Q: What does PBEsol give for InAl4N5 (space group R3m)?
A: The transverse speed of sound in a polycrystal is 4.744 km/s and the elastic Debye temperature is 698.6 K.

Task: estimate the vdW-DF-cx result for cubic tungsten triselenide (WSe3) (space group Pm-3m, cubic) ((001)-plane biaxial strain: +2.4%).
Answer: mean in-plane stress, positive in tension 3.738 GPa

Task: estimate the rVV10 result for monoclinic Sb4Te4SeS (space group P2/m, monoclinic).
Answer: calculated band gap 0.0 eV

Task: estimate the r²SCAN result for NaNbTe2 (space group P-6m2).
Answer: formation energy -0.7 eV/atom

Q: What does HSE06+D3(BJ) give for hexagonal ordered GaSe0.75S0.25 (space group P6_3mc, hexagonal) ((0001)-plane biaxial strain: +1.2%)?
A: The lowest optical phonon at the zone centre (negative if imaginary) is 15.18 cm⁻¹.

Task: estimate the r²SCAN result for Ta2Nb2CN (space group P3m1) (-2% biaxial strain in the (0001) plane).
Answer: density of states within about 0.2 eV of the Fermi level 0.404 states/eV per atom, energy relative to the unstrained cell 16.81 meV/atom and mean in-plane stress, positive in tension -10.02 GPa

Q: What does HISS give for tetragonal Sc-Co-In compound Sc2CoIn (space group P4/mmm, tetragonal) ((100)-plane biaxial strain: -0.5%)?
A: The lowest optical phonon at the zone centre (negative if imaginary) is 127.7 cm⁻¹.

Q: What does LDA+SOC give for rhombohedral sodium lithium arsenide NaLi2As (space group R3m, rhombohedral)?
A: The calculated smallest direct gap is 0.187 eV.

Task: estimate the PBEsol result for ZrSi7 (space group Fm-3m) (remark: doubtful).
Answer: density of states within about 0.2 eV of the Fermi level 0.388 states/eV per atom

Q: What does PBEsol give for trigonal magnesium mercury zinc telluride MgHg2Zn3Te6 (space group P3m1, trigonal) (-2.4% strain applied along the [0001] axis)?
A: The volume is 31 Å³/atom.

Task: estimate the MACE-MPA-0 (machine-learned potential) result for Cu3Ag3O2 (space group P1).
Answer: shear modulus (Hill average) 26.80 GPa, Young's modulus (Hill average) 73.91 GPa, highest zone-centre vibration of the computed cell 431.9 cm⁻¹, energy of mixing from Ag3O and Cu3O in the P-31m structure 17.99 meV/atom, Poisson's ratio (Hill average) 0.379 and longitudinal speed of sound in a polycrystal 4.033 km/s

Task: estimate the HISS result for rhombohedral Y-Zn-Ni compound Y2ZnNi3 (space group R-3m, rhombohedral).
Answer: volume 16 Å³/atom